Computed values

| Compound | Space group | System | Functional | Remark | Isotropic component of the ⁹¹Zr hyperfine tensor [MHz] |
|---|---|---|---|---|---|
| monoclinic zirconium oxide | - | O monovacancy next to Ti incorporated on the Zr sublattice, charge 0, spin 1, on the O site with 3 Zr at a mean 2.09 Å, about C1 symmetry, nucleus: Zr with 6 O at 2.03 to 2.26 Å, 3.39 Å from the atom with the most spin | PBEsol on HSE06 geometries | hardly checked against measurements for such a metal; the isotropic part is numerically unsure by about 3 MHz; the isotropic part lacks core polarization | -8.63 |
| HfZrO4 | Pc | La on Hf's site next to W on Hf's site, polar orthorhombic phase, Hf and Zr in alternate (001) planes, charge -1, spin 1, about C1 symmetry, nucleus: Zr with 7 O at 2.01 to 2.34 Å, 3.44 Å from the atom with the most spin | PBEsol on HSE06 geometries | hardly checked against measurements for such a metal; the isotropic part is numerically unsure by about 3 MHz; the isotropic part lacks core polarization | -4.91 |
| monoclinic hafnium dioxide | P2₁/c, no. 14 | Zr incorporated on the Hf sublattice next to Y incorporated on the Hf sublattice, charge 0, spin 1/2, about C1 symmetry, nucleus: Zr with 7 O at 1.99 to 2.26 Å, part of the defect, 3.72 Å from the atom with the most spin | PBEsol on HSE06 geometries | the isotropic part is numerically unsure by about 3 MHz; the isotropic part lacks core polarization | 0.95 |
| hexagonal lanthanum(III) oxide | P3̄m1, no. 164 | Zr incorporated on the La sublattice next to F incorporated on the O sublattice, charge -1, spin 1/2, on the O site with 6 La at a mean 2.73 Å, about C1 symmetry, nucleus: Zr with 5 O at 2.05 to 2.20 Å, part of the defect, 4.22 Å from the atom with the most spin | DD-PBE0 on HSE06 geometries | the cell is far too small for this state; the isotropic part is numerically unsure by about 3 MHz; the isotropic part lacks core polarization | 1.51 |